Simulation summary

- Cd2Re2O9 (P1): r2SCAN net moment 0.00 μB/atom
- Li2SrGe2 (I4/mmm): PBEsol net moment 0.00 μB/atom
- BaTaS3 (P6_3/mmc): vdW-DF-cx net moment 0.00 μB/atom
- Mg3Pt3Ge2Sb (Imm2): r2SCAN net moment 0.00 μB/atom
- LiGeBr3 (R3c): r2SCAN+rVV10 net moment 0.00 μB/atom
- CsInSe2 (I-42d): r2SCAN+rVV10 net moment 0.00 μB/atom
- shandite-type Pd3Pb2S2: r2SCAN net moment 0.00 μB/atom
- Cs3Li3BiSb (R3m): r2SCAN net moment 0.00 μB/atom
- HgCdSe2 (P3m1): r2SCAN net moment 0.00 μB/atom
- zincospiroffite (Zn2Te3O8): r2SCAN net moment 0.00 μB/atom
- BeCH4I2 (Ama2): r2SCAN+D3 net moment 0.00 μB/atom
- Mg2Pt3Al (P4/mmm): r2SCAN net moment 0.00 μB/atom